Simulation summary

## Sr2LaRuO6 (space group P4/mmm)
MVS results
net magnetization: 0.30 Bohr magnetons per atom

## monoclinic C4H4N6S2 (space group C2/c)
r²SCAN+D3(BJ) results
minimum optical phonon frequency ω_min at the Γ point (imaginary modes negative): 51.69 1/cm

## monoclinic BaZrGeO5 (space group C2/c)
rigid-ion Morse (force field) results
minimum optical phonon frequency ω_min at the Γ point (imaginary modes negative): 33.63 1/cm

## cubic BaSrAgBi (space group F-43m), -1% biaxial strain parallel to (111)
r2SCAN results
E_strained − E_unstrained: 1.394 meV/atom
mean in-plane stress σ∥ (positive = tensile): -0.577 GPa

## cubic NbMn2Ga (space group Fm-3m), ↑↓↑↓ spin stacking of (001) planes
r2SCAN results
net magnetization: 0.00 Bohr magnetons per atom

## tetragonal HfNb5VN7 (space group I4mm)
MACE-MPA-0 (machine-learned potential) results
B0: 294 GPa

## monoclinic Mn5B2 (space group C2/c), +3% [010] uniaxial strain
CHGNet 0.3.0 (machine-learned potential) results
E_strained − E_unstrained: 3.417 meV/atom
σ (uniaxial, tension positive): 3.760 GPa

## tetragonal Fe3Pt12Cu (space group P4/mmm)
PBEsol results
remark: not the ground state
minimum optical phonon frequency ω_min at the Γ point (imaginary modes negative): 49.44 1/cm

## tetragonal Lu4Pd5In (space group P4/mmm)
r2SCAN results
heat of formation: -0.89 eV/atom

## BaCaZnP2 (space group Cmc21)
GLLB-SC results
average electron effective mass: 0.33 m_e

## Ni3AgCu2Au2 (space group R3m)
r2SCAN results
volume per atom: 13.3 Å^3/atom

## trigonal Pb3Cd3SSe5 (space group P3m1)
r2SCAN results
volume per atom: 25.6 Å^3/atom

## cubic PdNi3S4 (space group P-43m)
PET-OMat-S (machine-learned potential) results
volume per atom: 16.6 Å^3/atom

## Cu4Zr2Te5S (space group Cm), +3% biaxial strain in the (001) plane
PBEsol results
volume per atom: 24.2 Å^3/atom

## tetragonal Ni12AlP3 (space group P4/mmm)
PBEsol results
D(E) averaged from about 0.4 eV below to about 0.4 eV above EF: 0.746 states/eV per atom

## triclinic Cu2ZnCdGa2S6 (space group P1), +2.4% biaxial strain parallel to (001)
PET-OMAD-S (machine-learned potential) results
volume per atom: 20.0 Å^3/atom

## cubic CrAl12 (space group Im-3)
HSE12s results
volume per atom: 15.9 Å^3/atom

## TeSe3O (space group P1), +4.5% uniaxial strain along [010]
PBEsol results
E_strained − E_unstrained: 4.369 meV/atom
σ (uniaxial, tension positive): 1.266 GPa

## rhombohedral FeBi6O12 (space group R-3)
HSE06 results
maximum site-projected spin moment: 3.147 μB

## monoclinic Pb3Sn2Se2Te3 (space group C2/m)
PET-OMat-S (machine-learned potential) results
B0: 41 GPa

## tetragonal SmNiRuGe2 (space group I-4m2)
optB88-vdW+U+SOC results
D(E) averaged from about 0.2 eV below to about 0.2 eV above EF: 0.557 states/eV per atom
maximum site-projected spin moment: 5.619 μB
maximum absolute local orbital moment: 0.777 μB

## trigonal Zr2Ni4GaSb (space group P-3m1), -1% [1-100] uniaxial strain
r2SCAN results
D(E) averaged from about 0.2 eV below to about 0.2 eV above EF: 0.503 states/eV per atom
E_strained − E_unstrained: 0.970 meV/atom
σ (uniaxial, tension positive): -2.033 GPa

## trigonal Ti3SSe3Te2 (space group P3m1)
rev-vdW-DF2 results
heat of formation: -1.06 eV/atom

## orthorhombic MgHg3Se2Te2 (space group Cmm2)
r²SCAN0 results
photon energy at which the absorption coefficient reaches 10 μm⁻¹: 2.078 eV
reflectance at 589 nm: 28.61 %
refractive index at 589 nm: 3.212
refractive index at 193 nm: 2.205
193 nm extinction coefficient: 1.394